Computed values

Compound, System, Method, Remark, Result
H loss from adsorbed NH3 to give NH2* and H* on Mo(110) after preadsorption of 2.3 C5H5 per nm², A = 1.75 nm², harmonic transition-state theory on r²SCAN+rVV10//rev-vdW-DF2, the same calculation in rev-vdW-DF2 missed its lab check on clean surfaces' barriers, "decadic logarithm of the forward rate coefficient in s⁻¹ at 200 °C 7.3; decadic logarithm of the forward rate coefficient in s⁻¹ at 300 °C 8.2; decadic logarithm of the forward rate coefficient in s⁻¹ at 400 °C 8.8; log10 kb (s⁻¹ per site, unit coverages) at 300 °C -1.8"
the reaction Ir(CH2CHCH2)2* + O* → Ir(CH2CHCH2)(CH2CHCH)* + OH* on Ir(111), -, harmonic transition-state theory on r²SCAN+rVV10//rev-vdW-DF2, "the same calculation in rev-vdW-DF2 missed its lab check on barriers; the barrier may be far too high, as the path may not begin at the reactant's lowest pose", "log10 of the site-normalized forward rate constant in s⁻¹ at unit coverages, 200 °C -1.6; log10 of the site-normalized forward rate constant in s⁻¹ at unit coverages, 300 °C 1.0; log10 of the site-normalized forward rate constant in s⁻¹ at unit coverages, 400 °C 2.9; log10 kb (s⁻¹ per site, unit coverages) at 300 °C -0.6"
reaction of adsorbed Ta(NH2)Br2 with adsorbed H to form adsorbed Ta(NH2)Br and HBr on the N-terminated (10-11) surface of ε-TaN, -, harmonic transition-state theory on optB88-vdW//rev-vdW-DF2, "the same calculation in rev-vdW-DF2 missed its lab check on barriers; no saddle, and the path may rise further", "log10 of the site-normalized forward rate constant in s⁻¹ at unit coverages, 200 °C -20.1; log10 of the site-normalized forward rate constant in s⁻¹ at unit coverages, 300 °C -14.2; log10 of the site-normalized forward rate constant in s⁻¹ at unit coverages, 400 °C -10.0; log10 kb (s⁻¹ per site, unit coverages) at 300 °C 4.3"
surface reaction SiICH2CHCH2* → SiCH2CHCH2* + I* on the Si-terminated MnP-type RhSi(011) surface (axes b < a < c), -, harmonic transition-state theory on r²SCAN+rVV10//rev-vdW-DF2, the same calculation in rev-vdW-DF2 missed its lab check on barriers, "decadic logarithm of the forward rate coefficient in s⁻¹ at 200 °C 9.7; decadic logarithm of the forward rate coefficient in s⁻¹ at 300 °C 10.2; decadic logarithm of the forward rate coefficient in s⁻¹ at 400 °C 10.6; log10 kb (s⁻¹ per site, unit coverages) at 300 °C 9.1"
reaction WH(Cp)* → W(Cp)* + H* on W(110), -, harmonic transition-state theory on RPBE//rev-vdW-DF2, -, "decadic logarithm of the forward rate coefficient in s⁻¹ at 200 °C 9.2; decadic logarithm of the forward rate coefficient in s⁻¹ at 300 °C 9.9; decadic logarithm of the forward rate coefficient in s⁻¹ at 400 °C 10.5; log10 kb (s⁻¹ per site, unit coverages) at 300 °C 10.0"
surface reaction MoF(ads) → Mo(ads) + F(ads) on hexagonal MoSi2(10-11) with Si termination, -, harmonic transition-state theory on r²SCAN+rVV10//rev-vdW-DF2, the same calculation in rev-vdW-DF2 missed its lab check on barriers; the saddle has no imaginary mode on a rigid slab; an earlier saddle may be higher, "decadic logarithm of the forward rate coefficient in s⁻¹ at 200 °C 0.7; decadic logarithm of the forward rate coefficient in s⁻¹ at 300 °C 2.8; decadic logarithm of the forward rate coefficient in s⁻¹ at 400 °C 4.2; log10 kb (s⁻¹ per site, unit coverages) at 300 °C 10.1"
elementary step RhCl2* → RhCl* + Cl* on O-covered Rh(111) with 9.9 preadsorbed O atoms per nm², A = 1.01 nm², harmonic transition-state theory on rev-vdW-DF2, "this method missed its lab check on clean surfaces' barriers; the layer rearranges into a higher form than its reference, and a lower one may exist; the barrier may be too high, as the path starts above the reactants' lowest state; the search may have missed a lower arrangement of the layer; no saddle, and the path may rise further", "decadic logarithm of the forward rate coefficient in s⁻¹ at 200 °C 7.6; decadic logarithm of the forward rate coefficient in s⁻¹ at 300 °C 8.6; decadic logarithm of the forward rate coefficient in s⁻¹ at 400 °C 9.3; log10 kb (s⁻¹ per site, unit coverages) at 300 °C 12.8"
the reaction RuO(hfac)* → RuO* + hfac* on Ru(0001), hfac: hexafluoroacetylacetonate, harmonic transition-state theory on RPBE//rev-vdW-DF2, -, "decadic logarithm of the forward rate coefficient in s⁻¹ at 200 °C 6.3; decadic logarithm of the forward rate coefficient in s⁻¹ at 300 °C 7.5; decadic logarithm of the forward rate coefficient in s⁻¹ at 400 °C 8.3; log10 kb (s⁻¹ per site, unit coverages) at 300 °C 4.4"
"Me-amd* + SiI3* formation from SiI3N(C(CH3)(NCH3))(CH3)* on (111)-oriented, Si-terminated CoSi2", "Me-amd: N,N'-dimethylacetamidinate", harmonic transition-state theory on RPBE//rev-vdW-DF2, "a lower, chelated state may have been missed; only an estimate, as no saddle converged; the reactant is unbound in this method, so this means little", decadic logarithm of the forward rate coefficient in s⁻¹ at 200 °C 0.7; decadic logarithm of the forward rate coefficient in s⁻¹ at 300 °C 2.8; decadic logarithm of the forward rate coefficient in s⁻¹ at 400 °C 4.3
Al–ligand bond cleavage on Al-terminated Al3Ti(110) (Al(N(CH3)2)F* → AlF* + N(CH3)2*), -, harmonic transition-state theory on rev-vdW-DF2, this method missed its lab check on barriers, "decadic logarithm of the forward rate coefficient in s⁻¹ at 200 °C 3.6; decadic logarithm of the forward rate coefficient in s⁻¹ at 300 °C 5.3; decadic logarithm of the forward rate coefficient in s⁻¹ at 400 °C 6.5; log10 kb (s⁻¹ per site, unit coverages) at 300 °C 8.5"
the reaction BH2OC(CH3)(CHC(CH3)(O))* → BHOC(CH3)(CHC(CH3)(O))* + H* on Co(0001), -, harmonic transition-state theory on rev-vdW-DF2, this method missed its lab check on barriers, "decadic logarithm of the forward rate coefficient in s⁻¹ at 200 °C 12.3; decadic logarithm of the forward rate coefficient in s⁻¹ at 300 °C 12.6; decadic logarithm of the forward rate coefficient in s⁻¹ at 400 °C 12.8; log10 kb (s⁻¹ per site, unit coverages) at 300 °C 9.9; log₁₀ of the surface reaction probability per collision from the gas phase at 300 °C 0.0"
the reaction P2* → 2 P* on Al/Co-terminated CoAl(110), -, harmonic transition-state theory on r²SCAN+rVV10//rev-vdW-DF2, the same calculation in rev-vdW-DF2 missed its lab check on barriers; the saddle has no imaginary mode on a rigid slab; the slab's lower magnetic state isn't used, "decadic logarithm of the forward rate coefficient in s⁻¹ at 200 °C 9.8; decadic logarithm of the forward rate coefficient in s⁻¹ at 300 °C 10.3; decadic logarithm of the forward rate coefficient in s⁻¹ at 400 °C 10.7; log10 kb (s⁻¹ per site, unit coverages) at 300 °C 3.4"
reaction SiH* → H* + Si* on Si-terminated C49-TiSi2(021) (axes a < c < b), -, harmonic transition-state theory on optB88-vdW//rev-vdW-DF2, the same calculation in rev-vdW-DF2 missed its lab check on barriers, "decadic logarithm of the forward rate coefficient in s⁻¹ at 200 °C 9.2; decadic logarithm of the forward rate coefficient in s⁻¹ at 300 °C 9.8; decadic logarithm of the forward rate coefficient in s⁻¹ at 400 °C 10.2; log10 kb (s⁻¹ per site, unit coverages) at 300 °C 9.0"
reaction Pt(CH3)3(Cp)* → Pt(CH3)3* + (Cp)* on Si-terminated PtSi(011) (axes b < a < c), -, harmonic transition-state theory on optB88-vdW//rev-vdW-DF2, "the same calculation in rev-vdW-DF2 missed its lab check on barriers; the path may rise further; only an estimate, as no saddle converged", "decadic logarithm of the forward rate coefficient in s⁻¹ at 200 °C 6.5; decadic logarithm of the forward rate coefficient in s⁻¹ at 300 °C 7.7; decadic logarithm of the forward rate coefficient in s⁻¹ at 400 °C 8.5; log10 kb (s⁻¹ per site, unit coverages) at 300 °C -8.4; log₁₀ of the surface reaction probability per collision from the gas phase at 300 °C -2.6"
CH3CCH* → CH2CCH* + H* on Ru/Si-terminated RuSi(110) with the CsCl structure, -, harmonic transition-state theory on optB88-vdW//rev-vdW-DF2, the same calculation in rev-vdW-DF2 missed its lab check on barriers, "decadic logarithm of the forward rate coefficient in s⁻¹ at 200 °C 5.6; decadic logarithm of the forward rate coefficient in s⁻¹ at 300 °C 6.8; decadic logarithm of the forward rate coefficient in s⁻¹ at 400 °C 7.6; log10 kb (s⁻¹ per site, unit coverages) at 300 °C 10.0; log₁₀ of the surface reaction probability per collision from the gas phase at 300 °C 0.0"
reaction Al(CH2CHCH2)(N(CH3)2)* → Al(N(CH3)2)* + CH2CHCH2* on Al/Ni-terminated NiAl(110), -, harmonic transition-state theory on rev-vdW-DF2, this method missed its lab check on barriers, "decadic logarithm of the forward rate coefficient in s⁻¹ at 200 °C 3.8; decadic logarithm of the forward rate coefficient in s⁻¹ at 300 °C 5.5; decadic logarithm of the forward rate coefficient in s⁻¹ at 400 °C 6.6; log10 kb (s⁻¹ per site, unit coverages) at 300 °C 9.5"
reaction Ir(EtCp)(cod)* → Ir(cyclo[CH2CH2CHCHCH2CHCHCH])(EtCp)* + H* on Al/Ir-terminated IrAl(110) precovered with 4.5 Al per nm², "1.79 nm² cell, cod: 1,5-cyclooctadiene", harmonic transition-state theory on optB88-vdW//rev-vdW-DF2, "the same calculation in rev-vdW-DF2 missed its lab check on clean surfaces' barriers; may be too fast, as any rise to the separated fragments isn't counted", decadic logarithm of the forward rate coefficient in s⁻¹ at 200 °C 4.9; decadic logarithm of the forward rate coefficient in s⁻¹ at 300 °C 6.3; decadic logarithm of the forward rate coefficient in s⁻¹ at 400 °C 7.4; log₁₀ of the surface reaction probability per collision from the gas phase at 300 °C 0.0
dissociation of adsorbed CH3NH into adsorbed CH3 and NH on the Al-terminated Al3Ta(110) surface, -, harmonic transition-state theory on RPBE//rev-vdW-DF2, the program warned about an electronic state, "decadic logarithm of the forward rate coefficient in s⁻¹ at 200 °C -6.9; decadic logarithm of the forward rate coefficient in s⁻¹ at 300 °C -3.2; decadic logarithm of the forward rate coefficient in s⁻¹ at 400 °C -0.5; log10 kb (s⁻¹ per site, unit coverages) at 300 °C -6.8"